At the RPBE level, a lone Ag atom adsorbed on Co(0001) with both in-plane lattice constants expanded by 1.5% shows a shortest interatomic distance to Co at the equilibrium adsorption site (lowest in energy) of 2.66 angstrom, an elevation above the unadsorbed surface's outermost atom at the energetically lowest site of 2.21 angstrom, a Bader charge at the most stable site of -0.03 e, an adatom local spin magnetic moment, magnitude, by Hirshfeld analysis at the energetically most favorable site of 0.00 Bohr magnetons and a hcp−fcc hollow-site energy difference of -0.007 eV.